HSE06 on r2SCAN geometries run on amorphous phase of In-Ga-Zn-O with 10:1:1 cation stoichiometry, O atom (bonded to 3 In and 1 Ga; 3.33 Å from the defect) at an O vacancy with one H 3.3 Å away (charge -1; as H on metal; the missing O was bonded to 2 Ga and 1 Zn; the metals nearest to the vacant site are Ga at 1.6 Å, In at 2.0 Å, Ga at 2.2 Å, Zn at 3.3 Å and In at 3.7 Å) (remark: such values missed their lab check; a learned potential made the glass; it may ionize in a larger cell; metals trap two of the electrons, and in HSE06 such forms are almost never as stable as charge +1; includes a lasting rearrangement of the glass) finished: ¹⁷O quadrupolar coupling constant C_Q = -2.21 MHz